{"formula": "N8 Si5 Zr1", "sg": "#82", "xc": "GFN1-xTB (tight binding)", "average electron effective mass [m₀]": 4.13}
{"formula": "Ag2 Br6 Li1 Sc1", "sg": "#225", "case": "at p = 6 GPa", "xc": "DFT (PBE)", "remark": "doubtful", "hole effective mass mh* harmonically averaged over directions [m₀]": 0.929}